Simulation summary

crystal	system	method	remark	lower estimate of log10 of the relative uptake rate, Mo(110) vs. SiO2, at T = 250 °C	lower estimate of log10 of the relative uptake rate, Mo(110) vs. SiO2, at T = 350 °C	log10(uptake rate on Mo(110) / uptake rate on SiO2) at 250 °C, upper limit	log10(uptake rate on Mo(110) / uptake rate on SiO2) at 350 °C, upper limit
clean molybdenum (110) versus OH-terminated amorphous SiO2 (4.1 OH/nm²)	initial uptake of tricarbonyl(trimethylenemethane)ruthenium after the inhibitor ethanol (100 Pa; a layer with a one-molecule gap in each cell wherever it stays), precursor at 10 Pa	transition-state theory on rev-vdW-DF2//r²SCAN+rVV10 (no better than guessing on published processes)	this method missed its lab check on sticking probabilities; first steps on ideal surfaces, not a film's selectivity; one patch of a glass that a learned potential made; the limits are for a further step that takes 1 s or no time; the reference surface relaxed to a lower form; the slab has a lower form; this approach missed its lab check on selectivity; uptake on Mo(110) is rough	-5.1	-4.3	-2.7	-0.2